Simulation summary

[r2SCAN meta-GGA] La2O2Se (lanthanum oxyselenide) (I4/mmm): minimum La–O interatomic distance = 2.37 angstrom, minimum La–Se interatomic distance = 3.45 angstrom
[r2SCAN meta-GGA] Ca2Ni4AlGe3 (P-4m2): minimum Ni–Ge interatomic distance = 2.37 angstrom, minimum Ni–Al interatomic distance = 2.42 angstrom, minimum Ca–Ni interatomic distance = 3.08 angstrom
[r2SCAN+rVV10] LiTlZrSe3 (P21/m): minimum Li–Se interatomic distance = 2.49 angstrom, minimum Zr–Se interatomic distance = 2.61 angstrom, minimum Tl–Se interatomic distance = 3.27 angstrom
[r2SCAN meta-GGA] HfPd7As2 (I4/mmm): minimum Pd–As interatomic distance = 2.53 angstrom, minimum Hf–Pd interatomic distance = 2.81 angstrom, Pd–Pd nearest-neighbor distance = 2.81 angstrom
[r2SCAN meta-GGA] Ba3AgNb2O9 (C2/m): minimum Nb–O interatomic distance = 1.88 angstrom, minimum Ag–O interatomic distance = 2.15 angstrom, minimum Ba–O interatomic distance = 2.84 angstrom
[r2SCAN meta-GGA] Y3Sc3IrTe2 (P-62m): minimum Sc–Ir interatomic distance = 2.72 angstrom, minimum Y–Ir interatomic distance = 3.11 angstrom, minimum Sc–Te interatomic distance = 3.15 angstrom
[r2SCAN meta-GGA] HfTiAsP (P-6m2): minimum Ti–P interatomic distance = 2.46 angstrom, minimum Hf–P interatomic distance = 2.55 angstrom, minimum Ti–As interatomic distance = 2.66 angstrom, minimum Hf–As interatomic distance = 2.73 angstrom
[r2SCAN+rVV10] C5H8S2 (P21/c): minimum C–H interatomic distance = 1.09 angstrom, C–C nearest-neighbor distance = 1.53 angstrom, minimum C–S interatomic distance = 1.84 angstrom
[r2SCAN meta-GGA] MgZr6O12 (R-3): minimum Mg–O interatomic distance = 2.08 angstrom, minimum Zr–O interatomic distance = 2.08 angstrom
[r2SCAN meta-GGA] La2Mn12GaGe11 (Cm): minimum Ga–Ge interatomic distance = 2.43 angstrom, Ge–Ge nearest-neighbor distance = 2.44 angstrom, minimum Mn–Ge interatomic distance = 2.56 angstrom, minimum La–Ge interatomic distance = 2.88 angstrom
[r2SCAN meta-GGA] Mg2MnTi3S8 (R-3m): minimum Mg–S interatomic distance = 2.41 angstrom, minimum Ti–S interatomic distance = 2.47 angstrom, minimum Mn–S interatomic distance = 2.54 angstrom
[r2SCAN meta-GGA] PuP5 (P21/m): P–P nearest-neighbor distance = 2.20 angstrom, minimum Pu–P interatomic distance = 2.83 angstrom